The Li–Sc complex (LiAl–ScAl) in wurtzite AlN (charge -1, spin 1/2, about Cs symmetry, nucleus: N with 2 Al at 1.85 Å, 1 Sc at 2.05 Å and 1 Li at 2.29 Å, with the most spin) was studied in r2SCAN on HSE06 geometries, where its ¹⁴N quadrupole coupling constant e²qQ/h equals 5.18 MHz and its Voronoi spin population of the atom equals 0.645 electrons.